Simulation summary

Q: What does PBEsol ΔSCF on r2SCAN+rVV10 geometries give for a surface N atom (bonded to 5 Ti, and to Hf of the adsorbate; 0.2 Å above the adsorbate-free surface's top heavy atom) beside intact adsorbed Hf(NEtMe)4 on clean (100)-oriented TiN surface (coverage 0.56 × 10¹⁴ cm⁻²) (remark: its lab check passed, but had no case like this)?
A: The core-level N 1s binding energy (from the Fermi level, calibrated to one measured line) is 397.48 eV and the core-level N 1s binding-energy shift (relative to the substrate's own line) is 0.05 eV.

Q: What does PBEsol ΔSCF on r2SCAN+rVV10 geometries give for an N atom (bonded to H, C and N; donating an H bond to O) of intact adsorbed 1,2,4-triazole on hydroxylated m-ZrO2(-111) at a bridging OH coverage of 4.5 nm⁻² (coverage 0.75 × 10¹⁴ cm⁻²) (remark: its lab check passed, but had no case like this)?
A: The core-level N 1s binding energy (from the vacuum level of the adsorbate-free surface, calibrated to one measured line) is 406.21 eV.

Q: What does PBEsol ΔSCF on r2SCAN+rVV10 geometries give for an N atom (in C8H19N2Ta; bonded to 2 C and Ta) of the adsorbed product of the step O-H* + O-Ta(NtBu)(NEt2)2* → (O)2Ta(NtBu)(NEt2)* + HNEt2 (earlier: Ta(NtBu)(NEt2)3 binds at O-H and loses NEt2 as HNEt2) on amorphous InGaZnO4 with 6.9 OH groups/nm² (coverage 0.86 × 10¹⁴ cm⁻²) (remark: its lab check passed, but had no case like this; one small patch, and a learned potential made the glass; the surface is metastable, as it has a lower form; the product may have lower forms)?
A: The core-level N 1s binding energy (from the vacuum level of the adsorbate-free surface, calibrated to one measured line) is 402.23 eV.

Task: estimate the HSE06 ΔSCF on r2SCAN+rVV10 geometries result for an N atom (bonded to 2 C and Si) of intact adsorbed SiH3(NiPr2) on clean anatase TiO2(101) (coverage 0.86 × 10¹⁴ cm⁻²) (remark: its lab check passed, but had no case like this).
Answer: core-level N 1s binding energy (from the vacuum level of the adsorbate-free surface, calibrated to one measured line) 403.55 eV

Task: estimate the r2SCAN ΔSCF on r2SCAN+rVV10 geometries result for an N atom (bonded to 2 C and Al; accepting an H bond from O; one of 3 alike) of intact adsorbed Al(NEt2)3 on (101) surface of α-cristobalite SiO2 with a single-silanol density of 4.9 nm⁻² (coverage 0.61 × 10¹⁴ cm⁻²) (remark: its lab check passed, but had no case like this; at best metastable, as a reacted form is lower).
Answer: core-level N 1s binding energy (from the vacuum level of the adsorbate-free surface, calibrated to one measured line) 403.04 eV

Task: estimate the HSE06 ΔSCF on r2SCAN+rVV10 geometries result for an N atom (in C12H29N3Ta; bonded to C and Ta) of the adsorbed product of the step O-H* + Ta(NtBu)(NEt2)3 → O-Ta(NtBu)(NEt2)2* + HNEt2 on hydroxylated monoclinic HfO2(001), with 7.6 bridging OH per nm² (coverage 0.95 per nm²) (remark: its lab check passed, but had no case like this; the product may have lower forms).
Answer: core-level N 1s binding energy (from the vacuum level of the adsorbate-free surface, calibrated to one measured line) 401.48 eV

Task: estimate the PBEsol ΔSCF on r2SCAN+rVV10 geometries result for an N atom (in C4H13N2Si; bonded to 2 H and Si) of the adsorbed product of the step N-SiH2(NEt2)* + NH2 → N-SiH(NH2)(NEt2)* + H (earlier: SiH2(NEt2)2 binds at N-H and loses NEt2 as HNEt2) on β-Si3N4(0001) with 6.0 NH2 and 6.0 NH per nm² (coverage 0.67 per nm²) (remark: its lab check passed, but had no case like this; the product may have lower forms).
Answer: core-level N 1s binding energy (from the vacuum level of the adsorbate-free surface, calibrated to one measured line) 402.68 eV and core-level N 1s binding-energy shift (relative to the substrate's own line) 2.13 eV

Task: estimate the HSE06 ΔSCF on r2SCAN+rVV10 geometries result for an N atom (in C6H16NSi; bonded to 2 C and Si) of reacted SiH3(NiPr2) (split into C6H16FNSi (with F from the slab, with no bond to the surface) and H (on Si)) on Si(100)-(2×1) with two F atoms per dimer, one at each end (coverage 0.85 × 10¹⁴ cm⁻²) (remark: its lab check passed, but had no case like this; other products may be lower).
Answer: core-level N 1s binding energy (from the vacuum level of the adsorbate-free surface, calibrated to one measured line) 403.82 eV

Task: estimate the HSE06 ΔSCF on r2SCAN+rVV10 geometries result for a surface N atom (bonded to 3 Al, and to Sn of the adsorbate; 0.1 Å above the adsorbate-free surface's top heavy atom) beside reacted Sn(NMe2)4 (split into C4H12N2Sn (on Al and N), C2H6N (on Al and N) and C2H6N (on Al)) on clean (10-10)-oriented AlN surface (coverage 0.59 × 10¹⁴ cm⁻²) (remark: its lab check passed, but had no case like this; other products may be lower).
Answer: core-level N 1s binding energy (from the vacuum level of the adsorbate-free surface, calibrated to one measured line) 400.78 eV and core-level N 1s binding-energy shift (relative to the substrate's own line) -0.34 eV

Q: What does HSE06 ΔSCF on r2SCAN+rVV10 geometries give for an N atom (in C2H7InNO; bonded to 2 C and In, and to Zn of the surface) of the adsorbed product of the step O-In(NMe2)2* + H2O → O-In(NMe2)(OH)* + HNMe2 (earlier: In(NMe2)3 monomer binds at O-H and loses NMe2 as HNMe2) on ZnO(0001) (wurtzite, hydroxylated, 5.6 bridging OH/nm²) (coverage 0.92 × 10¹⁴ cm⁻²) (remark: its lab check passed, but had no case like this; the slab has an unscreened polarization field; the slab's own field lowers the top's lines by roughly 0.2 eV against the substrate's; the product may have lower forms)?
A: The core-level N 1s binding energy (from the vacuum level of the adsorbate-free surface, calibrated to one measured line) is 401.65 eV.

Task: estimate the PBEsol ΔSCF on r2SCAN+rVV10 geometries result for an N atom (bonded to 3 Si, and to Si of the surface) of intact adsorbed trisilylamine on (100)-oriented Si0.5Ge0.5 with a bare surface (tilted dimers, p(2×2) superstructure) (coverage 0.82 × 10¹⁴ cm⁻²) (remark: its lab check passed, but had no case like this; one random arrangement of the alloy; at best metastable, as a reacted form is lower).
Answer: core-level N 1s binding energy (from the vacuum level of the adsorbate-free surface, calibrated to one measured line) 404.10 eV

Q: What does r2SCAN ΔSCF on r2SCAN+rVV10 geometries give for an N atom (in C8H24N4Ta; bonded to 2 C and Ta; one of 2 alike) of reacted Ta(NMe2)5 (split into C8H24N4Ta (on Ni and Si) and C2H6N (on Ni and Si)) on bare NiSi(010), in the setting Pnma, whose b is the shortest axis (coverage 0.44 per nm²) (remark: its lab check passed, but had no case like this; the thin slab distorts; the surface is metastable, as it has a lower form; other products may be lower; a charge-transfer final state, so the main line may lie higher)?
A: The core-level N 1s binding energy (from the Fermi level, calibrated to one measured line) is 398.53 eV.